Simulation summary

According to r2SCAN+rVV10, Si(100) slab with HBr uptake of 1.7 molecules per square nanometre, built from the bare p(2×2) surface with buckled dimers (1.18 nm² cell) (remark: from a provisional projection) has an average Br–Si ICOHP of added Br bonded to 1 Si of -6.21 eV and a mean BO(Br–Si) by ICOBI, added Br bonded to 1 Si of 0.91.